Mn substitution for Si at the (131) TB of C54 TiSi2, substituted atom: Si, distance to boundary plane: 0.5 Å, area per solute: 0.73 nm², axis convention: a < b < c; r2SCAN (remark: not checked against measurements); solute segregation energy, referenced to a substitutional site in bulk TiSi2 (negative values favour segregation): -0.79 eV